Simulation summary

the reaction Rh(MeCp)(chd)* → Rh(chd)* + (MeCp)* on Rh(211) precovered with 7.9 O per nm², 1.78 nm² cell, chd: 1,3-cyclohexadiene by rev-vdW-DF2 (remark: the layer rearranges into a higher form than its reference, and a lower one may exist) -> Rh-C distance in the transition state (breaking bond) 2.54 Å, magnitude of the transition state's imaginary frequency (rigid slab) 80 cm-1, net Bader charge on the adsorbate in the transition state 0.33 e, zero-point correction to the forward barrier -0.03 eV